rev-vdW-DF2 gives the decomposition of surface-bound CH2CN to surface-bound CHCN and hydrogen adatom on Ni(111) (remark: not checked against measurements) an energy change of the surface reaction, each species adsorbed on its own of 0.12 eV. LAK on r2SCAN geometries gives an O atom (bonded to 2 In, 1 Ga and 1 Zn at 1.94 to 2.23 Å) in amorphous In-Ga-Zn oxide (In:Ga:Zn = 1:1:2) (defect-free, quenched sample 3) (remark: such values missed their lab check; a learned potential made the glass) a C_Q(¹⁷O) of -3.52 MHz.